DFT results

Formula; Case; Functional; Remark; Result
F-decorated O vacancy near the interface of Al2O3 with 4H-SiC(0001); 0.8 Å deep in amorphous Al2O3 measured from interface 1, Al2O3 on the (0001) Si face of 4H-SiC; HSE06; one site in one model; "M_tot (spin) for charge state +1 0.00 μB; F–Si bond length, the shortest bond of the F atom, in charge state +1 1.716 Å; intrinsic atomic orbital (IAO) partial charge of F in charge state +1 -0.46 e"
amorphous Si4O5N2 network; reaction Si-O + H2 → Si-H + H-O of one molecule with one Si-O bond, one typical bond, r = 1.62 Å, θ(Si–O–Si) = 124°, nearest neighbors of attacked Si: 3 O and 1 N, of leaving O: 2 Si; PBE0-D3(BJ) on r2SCAN+rVV10 geometries; "not checked against measurements; a learned potential made the glass"; pre-reactive complex energy relative to the separated reactants (free molecule and empty glass) -0.09 eV